Calculated properties

When a neutral vacancy on the Sn sublattice (VSn) in ordered Mg₀.₅Zn₁.₅SnO₄ (C2/m, #12) (supercell of 28 atoms) is calculated with mBEEF, the net spin moment of the cell is 4 μB and the largest spin moment on one atom is 0.737 μB.
We ran HSE06 on Fe substituting for Mn in MnCoO4 (Imma) (1 in 4) and found that its net spin moment of the cell is 15 μB and its largest spin moment on one atom is 3.000 μB.
When Er replacing Bi (ErBi) in Bi₂Si₃O₉ (P6₃/m, #176) (substitution level 1/4) is calculated with PBEsol, the net spin moment of the cell is 3 μB and the largest spin moment on one atom is 2.849 μB.
When Au replacing Mg (AuMg) in Ca₃MgO₄ (Pmmm, #47) (substitution level 1/4) is calculated with r2SCAN+D3(BJ), the net spin moment of the cell is 1 μB and the largest spin moment on one atom is 0.475 μB.